Calculated properties

r2SCAN run on GaAlAs2 (Cm, no. 8) finished: cell volume per atom = 23 Å³/atom
PBEsol run on Al3InN4 (Pm-3m, no. 221) finished: cell volume per atom = 10 Å³/atom
PET-MAD-S 1.6 (machine-learned potential) run on AgCuAl4 (Cmme, no. 67) finished: cell volume per atom = 16 Å³/atom
r2SCAN run on Lu4Se3S (Pm-3m, no. 221) finished: cell volume per atom = 21 Å³/atom